Compound	Space group	Case	Theory	Thermopower of the undoped material at room temperature on which the two transport models agree [uV/K]
rhombohedral Al2Si7As2	R3m	-	derived from Boltzmann transport at a constant relaxation time (r²SCAN's bands fitted to HSE06's, with spin-orbit coupling), and from Boltzmann transport with scattering in proportion to the density of states (r²SCAN's bands fitted to HSE06's, with spin-orbit coupling)	-182
cubic NaAc3GeTe3	Pm-3m	-	derived from Boltzmann transport at a constant relaxation time (r²SCAN's bands fitted to HSE06's, with spin-orbit coupling), and from Boltzmann transport with scattering in proportion to the density of states (r²SCAN's bands fitted to HSE06's, with spin-orbit coupling)	-2
HfMoTe2S2	P-3m1	temperature: 300, bands: hse06	derived from Boltzmann transport at a constant relaxation time (r²SCAN's bands fitted to HSE06's, with spin-orbit coupling), and from Boltzmann transport with scattering in proportion to the density of states (r²SCAN's bands fitted to HSE06's, with spin-orbit coupling)	-62
rhombohedral LaScPd2Bi2	R3m	temperature: 300, bands: hse06	derived from Boltzmann transport at a constant relaxation time (r²SCAN's bands fitted to HSE06's, with spin-orbit coupling), and from Boltzmann transport with scattering in proportion to the density of states (r²SCAN's bands fitted to HSE06's, with spin-orbit coupling)	64
Ni3Hf7S14	P-3	temperature: 300, bands: hse06	derived from Boltzmann transport at a constant relaxation time (r²SCAN's bands fitted to HSE06's, with spin-orbit coupling), and from Boltzmann transport with scattering in proportion to the density of states (r²SCAN's bands fitted to HSE06's, with spin-orbit coupling)	-334
monoclinic HfTeS	C2/m	temperature: 300, bands: hse06	derived from Boltzmann transport at a constant relaxation time (r²SCAN's bands fitted to HSE06's, with spin-orbit coupling), and from Boltzmann transport with scattering in proportion to the density of states (r²SCAN's bands fitted to HSE06's, with spin-orbit coupling)	4
AuAt	F-43m	-	derived from Boltzmann transport at a constant relaxation time (r²SCAN's bands fitted to HSE06's, with spin-orbit coupling), and from Boltzmann transport with scattering in proportion to the density of states (r²SCAN's bands fitted to HSE06's, with spin-orbit coupling)	-4
AgCdAuGeTe4	I-4	temperature: 300, bands: hse06	derived from Boltzmann transport at a constant relaxation time (r²SCAN's bands fitted to HSE06's, with spin-orbit coupling), and from Boltzmann transport with scattering in proportion to the density of states (r²SCAN's bands fitted to HSE06's, with spin-orbit coupling)	-64
AgInTe2	R3m	temperature: 300, bands: hse06	derived from Boltzmann transport at a constant relaxation time (r²SCAN's bands fitted to HSE06's, with spin-orbit coupling), and from Boltzmann transport with scattering in proportion to the density of states (r²SCAN's bands fitted to HSE06's, with spin-orbit coupling)	-6